DFT results

According to DFT-r2SCAN, a (110)-oriented YbHg surface in Pm-3m (10.4-Å-thick slab) has a work function of 3.35 eV. At the DFT-PBEsol level, Co substituting for Ru in OsRuP4 in P2/m (1 in 8) shows a substitution energy of 0.61 eV. At the DFT-r2SCAN level, the point defect P_N (site 3 of 4) in NbW4CN4 in P3m1 (25% P doping) shows a density of states within about 0.4 eV of the Fermi level of 0.450 states/eV per atom. At the HSE12 level, TiTaNi2Si4 in Pmm2 shows a density of states within about 0.4 eV of the Fermi level of 0.400 states/eV per atom and a highest zone-centre vibration of the computed cell of 408.7 cm⁻¹. According to SevenNet-l3i5 (machine-learned potential), Ti2MnCo6As6 in R-3 has a shear modulus (Hill average) of 20.31 GPa, a Young's modulus (Hill average) of 57.09 GPa, a highest zone-centre vibration of the computed cell of 279.4 cm⁻¹, an energy of mixing from TiCo2As2 and MnCo2As2 in the P-3m1 structure of -14.85 meV/atom, a Poisson's ratio (Hill average) of 0.406 and a longitudinal speed of sound in a polycrystal of 4.181 km/s. According to r2SCAN+SOC, the point defect Sn_Ga in niobium gallium carbide MAX phase in P63/mmc (site fraction 1/8) has a density of states within about 0.4 eV of the Fermi level of 0.400 states/eV per atom. According to PET-MAD-S 1.6 (machine-learned potential), Cs2Rb2AgAu3S2Se2 in P1 has a volume of 37.0 Å³ per atom. According to DFT (LDA), Ta substituting for Ge in Ni2Ge in P63/mmc (8.33% Ta) has a density of states within about 0.4 eV of the Fermi level of 0.569 states/eV per atom. At the DFT-PBEsol level, a (100)-oriented Cs2PdTe2 surface in Immm (8.1-Å-thick slab) shows a surface energy of 0.48 J/m². According to DFT-r2SCAN, a neutral Sc-on-Cu antisite in Ba3Sc2Cu2O5S2 in I4/mmm (28-atom cell) has a mean outward shift of the defect site's first shell of neighbours of 0.072 Å and a largest shift of a host atom of 0.074 Å. At the PET-OMat-S (machine-learned potential) level, the (10-10) surface of Ca2RhIn3 in P63/mmc (10.2 Å film) shows a surface energy of 0.59 J/m². At the DFT-PBEsol level, Ge substituting for Si in Ti2VSi2 in P4/mbm (1 in 12) shows a substitution energy of 0.38 eV. At the DFT-r2SCAN level, Ni2AsSe2 in P63/mmc (remark: doubtful: it includes the strain energy of another functional's geometry) shows an energy of formation of -0.33 eV per atom. According to DFT-PBEsol, the point defect Ga_Ge in Sc4Rh7Ge6 in Im-3m (site fraction 1/12) has a substitution energy of 0.39 eV. At the DFT (LDA) level, a (010)-oriented Ti2NbVO8 surface in Imm2 (9.8-Å-thick slab) shows a density of states within about 0.2 eV of the Fermi level of 0.412 states/eV per atom, a spin polarisation near the Fermi level of 94.74 % and a largest spin moment on one atom of 1.624 μB. At the DFT-PBEsol level, the point defect Na_Ta (site 1 of 3) in HfZr2Ta3N6 in P3m1 (site fraction 1/12) shows a substitution energy of 2.48 eV.